DFT results

According to r2SCAN + T-matrix and Boltzmann transport, a Zn_C center in 4H-SiC (4H, C(h) site, q = +1, 3 unpaired e⁻, no phonon–carrier scattering, defect density 1e20 cm⁻³, RTA at 300 K) (remark: this method missed its lab check on dopants that give free carriers; the defect's scattering is probably a little low; leaves out scattering by the defect's spin or reorientation) has a phonon frequency (below which 50% of the heat is carried) of 2.6 THz and a phonon mean free path (below which 50% of the heat is carried) of 1400 nm.
At the PBEsol (partly with r2SCAN force constants) + T-matrix and Boltzmann transport level, interstitial K in diamond cubic Si (Fd-3m) (charge +1, no free-carrier scattering, 1e20 defects/cm³, 300 K, relaxation-time approximation) (remark: the same calculation in r2SCAN missed its lab check on dopants that give free carriers) shows a phonon frequency (below which 50% of the heat is carried) of 1.5 THz and a phonon mean free path (below which 50% of the heat is carried) of 1800 nm.
According to HSE06 (partly with r2SCAN force constants) + T-matrix and Boltzmann transport, a Pd_Al center in AlN (neutral defect with 3 unpaired electrons, concentration 1 × 10²⁰ cm⁻³, T = 300 K, RTA) (remark: the same calculation in r2SCAN missed its lab check; leaves out scattering by the defect's spin or reorientation) has a phonon frequency (below which 50% of the heat is carried) of 6.1 THz and a phonon mean free path (below which 50% of the heat is carried) of 66 nm.
At the HSE06 (partly with r2SCAN force constants) + T-matrix and Boltzmann transport level, oxygen vacancies in ZnInGaO4 (R3m, No. 160) (ordered configuration, O site (1 Zn, 3 In neighbors), charge state q = 0, n_def = 1 × 10²⁰ cm⁻³, T = 300 K, BTE-RTA) (remark: the same calculation in r2SCAN missed its lab check; the real, disordered material conducts heat much less well; a lower structure may have been missed; this charge state may not be the stable one) shows a phonon frequency (below which 50% of the heat is carried) of 1.4 THz and a phonon mean free path (below which 50% of the heat is carried) of 140 nm.
At the r2SCAN + T-matrix and Boltzmann transport level, a P_Al center in alpha-Al2O3 (R-3c, No. 167) (neutral defects, 1 × 10²⁰ cm⁻³, 300 K, RTA) (remark: this method missed its lab check) shows a phonon frequency (below which 50% of the heat is carried) of 4.1 THz and a phonon mean free path (below which 50% of the heat is carried) of 61 nm.
At the HSE06 (partly with r2SCAN force constants) + T-matrix and Boltzmann transport level, Er on Ga's site in β-Ga2O3 (C2/m) (octahedral Ga site, neutral, 1e20 defects/cm³, 300 K, relaxation-time approximation) (remark: the same calculation in r2SCAN missed its lab check) shows a phonon frequency (below which 50% of the heat is carried) of 2.1 THz and a phonon mean free path (below which 50% of the heat is carried) of 47 nm.
At the HSE06 (partly with r2SCAN force constants) + T-matrix and Boltzmann transport level, a Ni_C center in cubic diamond (C) (defect charge -1, spin moment 3 μB, concentration 1·10²⁰ cm⁻³, RTA solution at T = 300 K, neglecting scattering by free electrons and holes) (remark: the same calculation in r2SCAN missed its lab check on dopants that give free carriers; leaves out scattering by the defect's spin or reorientation; from a small supercell, whose images affect the defect strongly) shows a phonon frequency (below which 50% of the heat is carried) of 5.5 THz and a phonon mean free path (below which 50% of the heat is carried) of 820 nm.